According to MACE-MPA-0 (machine-learned potential), neutral antisite cadmium on the zinc sublattice (Cd(Zn)) (site 3 of 3) in ordered Cd₀.₃₇₅Hg₀.₂₅Zn₀.₃₇₅S (P3m1) (48-atom cell, μ_i = μ_i(pure element)) has an energy of formation of 0.15 eV. At the MS2 level, a (110)-oriented Cd₂OS surface (I4̄2d) (3.9 Å thick) shows an IP of 6.02 eV. At the HSE06 level, a neutral vacant indium site (Va(In)) (site 6 of 6) in ordered In₀.₇₅Al₀.₂₅N (Pm) (32-atom supercell) shows a calculated widest band gap in the vicinity of the Fermi level of 1.016 eV, a calculated E_LUMO − E_HOMO of 1.016 eV, a total spin magnetic moment of the cell of 3 μB and a maximum site-projected spin moment of 0.747 μB. At the GGA-PBEsol level, a palladium substitutional on nickel (Pd(Ni)) (next to 2 Au and 10 Ni) in intermetallic Ni₈Au (I4/mmm) (dopant: Pd, 6.25%) shows a N(E) within ~0.4 eV of E_F of 1.493 states/eV per atom, a spin polarisation near the Fermi level of -64.76 %, a total spin magnetic moment of the cell of 9.414 μB and a maximum site-projected spin moment of 0.651 μB. According to LDA, ordered Sn₀.₂₅Ge₀.₇₅Se₀.₇₅Te₀.₂₅ (R3m) (remark: doubtful: it includes the strain energy of another functional's geometry) has an enthalpy of formation of -0.23 eV/atom. According to r²SCAN, a neutral Al vacancy (site 3 of 6) in GaAl6PAs6 (R3m) (42-atom cell) has an average outward breathing displacement of the defect's nearest neighbours of -0.160 Å and a largest displacement magnitude among host-lattice atoms of 0.175 Å. According to LDA, a (101̄0)-oriented ordered PbSn₂S₁.₅Se₁.₅ surface (P3̄m1) (7.2 Å thick) (remark: doubtful: it includes the strain energy of another functional's geometry) has a γ_surf of 0.55 J/m^2. At the optB86b-vdW level, Be2Sn2P3Bi (P1) shows a calculated energy gap of 0.16 eV.